r2SCAN meta-GGA gives the v_Zn^{×} defect in tetragonal Ti4ZnGe7 (I-4m2) (48-atom cell) a density of states within about 0.4 eV of the Fermi energy of 0.427 states/eV per atom.
r2SCAN meta-GGA predicts that monoclinic CrFe8Ge3 (C2) (close pair) has a density of states within about 0.4 eV of the Fermi energy of 0.546 states/eV per atom, a spin polarization near EF of -13.44 %, a total magnetic moment per cell of 38.86 Bohr magnetons and a largest on-site spin moment of 2.539 Bohr magnetons.
DFT (PBEsol) predicts that tetragonal indium bismuthide (InBi) (P4/nmm) has a density of states within about 0.4 eV of the Fermi energy of 0.353 states/eV per atom.
DFT (PBEsol) gives monoclinic Tb3Y2Ru2O12 (C2/m) (remark: doubtful) a density of states within about 0.4 eV of the Fermi energy of 1.108 states/eV per atom.
HSE06 hybrid DFT gives the Hf_Sc defect (site 2 of 3) in triclinic Sc5Ir3 (P-1) (1 in 20) a density of states within about 0.4 eV of the Fermi energy of 0.501 states/eV per atom.
optB88-vdW gives A15 Mo3Al (Pm-3n) a density of states within about 0.4 eV of the Fermi energy of 0.445 states/eV per atom.
HSE06 hybrid DFT gives a neutral Ru-on-Li antisite in LiRuO3 (C2/m) (30-atom cell) a density of states within about 0.4 eV of the Fermi energy of 0.299 states/eV per atom.
r2SCAN meta-GGA gives orthorhombic VCl2I (Amm2) a density of states within about 0.4 eV of the Fermi energy of 0.358 states/eV per atom, a spin polarization near EF of 98.15 % and a largest on-site spin moment of 1.876 Bohr magnetons.
HSE06 hybrid DFT predicts that the P_S defect (4-fold site) in covellite copper monosulfide (16.7% P) has a density of states within about 0.4 eV of the Fermi energy of 0.240 states/eV per atom.
HSE12 predicts that the v_Al^{×} defect (site 3 of 3) in tetragonal Hf2CoAl8 (P4/mmm) (33-atom cell) has a density of states within about 0.4 eV of the Fermi energy of 0.272 states/eV per atom.
WC predicts that tetragonal VCuAl (P4/nmm) has a density of states within about 0.4 eV of the Fermi energy of 0.587 states/eV per atom.
HSE03 predicts that the v_La^{×} defect in trigonal La3RhAg2In3 (P31m) (27-atom cell) has a density of states within about 0.4 eV of the Fermi energy of 0.731 states/eV per atom.